Calculated properties

[optB88-vdW//rev-vdW-DF2] adsorbed HCO on ε-TaN(101̄1) (N termination) (remark: the same calculation in rev-vdW-DF2 missed its lab check): E_form (ref. CH₄(g), H₂O(g), H₂(g)) = -0.71 eV
[LDA] wurtzite AlN co-doped with Ca (16.7% of cation sites) and Ti (16.7% of cation sites), (0001)-oriented film at +3% biaxial strain, single Al₃₂Ca₈Ti₈N₄₈ special quasirandom structure (remark: not checked against measurements): lattice parameter a = 3.326 Å, c-axis length = 4.866 Å
[r2SCAN] amorphous In-Ga-Zn oxide (In:Ga:Zn = 1:3:6), Ga atom (bonded to 4 O; 3.54 Å from the defect) at an O vacancy holding two H (charge 0; as two H on metals; the missing O was bonded to 1 Ga and 3 Zn; nearest metals Zn at 2.0 Å, Zn at 2.1 Å, Ga at 2.6 Å, Zn at 2.8 Å and Zn at 3.3 Å) (remark: not checked against measurements; a learned potential made the glass; with the core hole its sign may differ): Ga 1s binding energy shift in the initial-state approximation, relative to the Ga mean in the pristine film = 0.01 eV, initial-state Ga 1s core-level binding energy shift relative to the same atom in the defect-free structure = 0.05 eV
[r²SCAN on HSE06 geometries] 4H-SiC, complex formed by a Si vacancy and interstitial H, 4H polytype, charge -2, spin 1/2, on the quasi-cubic site of Si, about C1 symmetry, nucleus: Si with 4 C at 1.83 to 1.90 Å, 1.83 Å from the atom with the most spin, the lower in isotropic coupling's size of 2 such: integrated spin magnetization in the atom's Voronoi volume = 0.005 electrons